## F-decorated O vacancy near the interface of amorphous La2O3 on amorphous SiO2, 3.1 Å into the a-La2O3 from interface 1
HSE results
remark: one site in one model; the glass itself may hold the carrier; a lower electronic state wasn't relaxed; this method missed its lab check
transition level above valence band of amorphous La2O3 (0/-1): 4.42 eV